Calculated properties

compound & space group & case & experiment & functional & remark & result \\
\hline
NbTaC$_{2}$ & I4$_{1}$/amd & (001) surface plane, 11.1 Å thick film & - & DFT (r2SCAN) & - & mean nearest-neighbour (NN) spacing 2.179 Å; slab thickness d between the centres of the outermost atoms 9.115 Å; shortest nearest-neighbor distance 2.082 Å \\
In$_{8}$N$_{3}$As$_{5}$ & Pmm2 & neutral vacant In site (site 2 of 5), 32-atom cell, chemical potentials of the pure elements & - & hybrid DFT (HSE06) & doubtful: it includes the strain energy of another functional's geometry & E$_{f}$ 3.85 eV \\
VMg$_{3}$O$_{4}$ & Pm-3m & Cr-on-vanadium substitution, 1 out of 4 & - & LAK & - & total spin magnetic moment of the cell 1 μ_B \\
V$_{8}$O$_{19}$Br & Cm & - & - & r2SCANh & - & theoretical widest band gap in the vicinity of the Fermi level 1.775 eV; theoretical E$_{LUMO}$ − E$_{HOMO}$ 0.618 eV; maximum spin magnetic moment on a single atom 0.524 μ_B \\
CsCl-type FeSi & - & - & FeSi (P213): band gap = 0.04 eV (approximate, correlated semiconductor, low-temperature gap) & rMS-RPBEl & - & theoretical electronic band gap 0.00 eV \\
NbMo$_{2}$TiS$_{8}$ & Imm2 & neutral vacant Mo site, 24-site supercell & - & GAM & doubtful: the cell, or its vacuum, may be too small for this result & electronic DOS in a window of about ±0.4 eV centered on the Fermi energy 0.411 states/eV per atom; DOS spin polarization near E$_{F}$ 19.57 %; total spin magnetic moment of the cell 2.569 μ_B \\
Y2ScRh3 & Cmmm & (010) surface, 14.1 Å film & - & DFT-PBEsol & doubtful & electronic DOS in a window of about ±0.2 eV centered on the Fermi energy 0.600 states/eV per atom \\
In$_{2}$CuAu$_{7}$Sb$_{2}$ & Fmmm & Ag-on-Au substitution (6-fold site), 1 out of 14 & - & AM05 & doubtful: it includes the strain energy of another functional's geometry & substitution energy E$_{sub}$ 0.54 eV \\
ZnCd$_{4}$Se$_{2}$Te$_{3}$ & C2 & - & - & hybrid DFT (HSE06) & - & theoretical widest band gap in the vicinity of the Fermi level 1.384 eV; theoretical E$_{LUMO}$ − E$_{HOMO}$ 1.384 eV \\
Bi2Te3SeCl8 & P1 & - & - & M06-HF & - & theoretical electronic band gap 5.67 eV \\
Ti4Nb4Zn & I4/mmm & (100) surface, 14.0 Å film & - & DFT-PBEsol & - & work function φ 3.63 eV \\
RhLa$_{3}$Se$_{2}$ & I4/mmm & (110) surface plane, 12.1 Å thick film & - & DFT-PBEsol & - & work function φ 2.77 eV \\
Mg3RhCu2 & P-3m1 & (10-10) surface, 15.2 Å film & - & DFT-PBEsol & - & surface energy 1.31 J/m² \\
AlBN$_{2}$ & P3m1 & - & - & DFT-PBEsol & - & volume per atom 8.2 Å³ per atom \\
NbTa$_{2}$TiO$_{8}$ & Pmm2 & - & - & MACE-MPA-0 (machine-learned potential) & doubtful: it relaxed to a cell whose proportions differ from the given one's by over 8% & maximum zone-centre phonon frequency ω$_{max}$ of the modelled cell 692.4 cm⁻¹ \\
Bi$_{2}$Sn$_{2}$Cs$_{2}$I$_{3}$Br$_{9}$ & P1 & - & - & DFT (r2SCAN) & - & conduction-band effective mass 0.76 m₀ \\